Simulation summary

## PbSr2Ba2GeS8 [Pm]
HSE06 results
computed bandgap: 2.34 eV

## Ti3HfC2N2 [R3m]
HSE12 results
computed bandgap: 0.00 eV

## HgEu(110) surface [Pm-3m], 13.4 Å thin film
HSE06 results
computed bandgap: 0.00 eV

## Mg2ZnTe3 [Cc]
HSE06 results
computed bandgap: 2.85 eV

## Ir3Nb [R-3m]
HSE06 results
computed bandgap: 0.00 eV

## ZnRu2W [P4/mmm]
HISS results
computed bandgap: 0.00 eV

## KNaCd2Sb2 [P-3m1], (11-20) surface, 9.6 Å film
HSE06 results
computed bandgap: 1.15 eV

## Heusler InNi2Mg(110) surface, 4.3 Å thin film
LDA results
computed bandgap: 0.00 eV

## Ni4GdAs2 [P4_2/mnm]
HSE06 results
computed bandgap: 0.00 eV

## Ti2CoS4(001) surface [C2/m], 5.1 Å thin film
HISS results
computed bandgap: 0.00 eV

## Au3Cu2In [Cmmm], (010) surface, 19.4 Å film
HSE06 results
computed bandgap: 0.00 eV

## Mg2Eu [P63/mmc], (10-10) surface, 10.8 Å film
HSE06 results
computed bandgap: 0.00 eV

## PtLaGe2(001) surface [Cmcm], 8.8 Å thin film
HISS results
computed bandgap: 0.00 eV

## SnAu2Sr2 [C2/m]
HSE06 results
computed bandgap: 0.00 eV

## VCdI4 [C2/m], sheet, 1 layer
LDA results
computed bandgap: 0.36 eV

## CoIrTiGe [I-4m2]
HSE06 results
computed bandgap: 0.00 eV

## Rb2Cd2OSeS [P-1]
HSE06 results
computed bandgap: 2.55 eV

## Au2TlRbI4 [I222]
HSE06 results
computed bandgap: 3.74 eV

## Mg4IrRhGe2 [P-6m2]
HSE06 results
computed bandgap: 0.00 eV

## AuCl2 [Cmce]
optB88-vdW results
computed bandgap: 0.00 eV

## TlHgYMg(110) surface [F-43m], 10.2 Å thin film
HSE06 results
computed bandgap: 0.00 eV

## ZrAuGa [F-43m], (110) surface, 8.8 Å film
r2SCAN results
computed bandgap: 0.00 eV

## Be2HgZnTe4 [P3m1], (11-20) surface, 6.3 Å film
PBEsol results
computed bandgap: 1.60 eV

## Y3AgZn2 [P4/mmm], (101) surface, 6.7 Å film
HSE06 results
computed bandgap: 0.00 eV

## Bi2SSeI2 [Pm]
HSEsol results
computed bandgap: 1.94 eV

## CsNa2TaS4 [I-42m], (100) surface, 10.8 Å film
r2SCAN results
computed bandgap: 2.79 eV

## Mg2SeS [P-4m2]
PBEsol results
computed bandgap: 2.71 eV

## Ir3RuLa2(10-10) surface [P6_3/mmc], 4.7 Å thin film
r2SCAN results
computed bandgap: 0.00 eV

## Pt2W(001) surface [Cmcm], 4.5 Å thin film
MVS results
computed bandgap: 0.00 eV

## CaSc2O4 [Cmcm]
GW (G0W0 from r²SCAN) results
computed bandgap: 5.00 eV

## AlYI [C2/m]
LDA results
computed bandgap: 0.00 eV

## HgGaTeI [P3m1], sheet, 1 layer
r²SCAN+rVV10 results
computed bandgap: 1.99 eV